ordered Zr0.5Ti0.5Se2 (space group C2/m), Ti_Zr^0 center, 36-atom cell by r²SCAN+D3(BJ) (remark: doubtful: the average over energy may be far from the value at the Fermi level itself, and can even change the other way) => density of states within about 0.4 eV of the Fermi level 0.195 states/eV per atom
Fe5Si3 (space group Im-3m) by DFT (LDA) => density of states within about 0.4 eV of the Fermi level 0.674 states/eV per atom, spin polarisation near the Fermi level 11.31 %, largest spin moment on one atom 2.222 μB; vs observed: Fe5Si3 (Mn5Si3 type, P63/mcm): ordered moment = 1.05 μB (for Fe, one of two inequivalent Fe sites)
Rb5H3Cl2 (space group C2/m), (010) face, 8.7 Å film by DFT-PBEsol (remark: doubtful: the cells may differ in a second way, such as a distortion that only some of them made, so their differences needn't come from the stated change) => ionization energy 3.55 eV
Mg2PtSn (space group P4/mmm), (110) face, 4.4 Å film by vdW-DF2 => surface energy 0.59 J/m2